Computed values

- wurtzite GaSb (P63mc), (10-10) surface, 15.2 Å film: DFT (LDA) electron affinity 4.39 eV [experiment: GaSb (F-43m): electron affinity 4.06 eV (approximate value)]
- BAlN2 (Pmn21), (010) surface, 20.2 Å film: DFT-PBEsol electron affinity 4.60 eV
- Sn₃SSe₅, 2D sheet: vdW-DF2 (remark: doubtful) electron affinity 5.41 eV
- InAl₂P₃, thin film exposing the (010) face, t_film ≈ 12 Å, surface ∥ parent {110}_cubic, outermost P → Sb: DFT-PBE electron affinity 4.12 eV
- C (Fd-3m), (111) surface, 4.1 Å film, hydrogen-capped: DFT (LDA) electron affinity 1.31 eV
- ordered GaTe₀.₅Se₀.₅, 2D sheet: DFT-r2SCAN (remark: doubtful) electron affinity 3.82 eV
- aluminium sulphide (R3̄c, No. 167), (0001) surface plane, 10.9 Å thick layer: DFT-PBEsol electron affinity 5.68 eV
- MgZn2S3 (Cm), (010) surface, 11.5 Å film: HSE06@PBE electron affinity 2.87 eV
- Ge₂SiC (P3m1, No. 156), (112̄0) surface plane, 3.5 Å thick layer: DFT-r2SCAN electron affinity 4.40 eV
- anti-CdCl2-type cesium monoxide, (112̄0) surface plane, 8.3 Å thick layer: DFT-PBEsol electron affinity 1.29 eV [experiment: Cs2O (R-3m): electron affinity 0.6 eV (n-type)]
- monoclinic InGaO3 (C2/m), (100) surface, 12.7 Å film: DFT-PBEsol electron affinity 4.91 eV
- rutile TiO2 (P42/mnm), (100) surface, 6.9 Å film: DFT-r2SCAN electron affinity 5.64 eV [experiment: TiO2 (rutile, P42/mnm): electron affinity 3.9 eV (approximate)]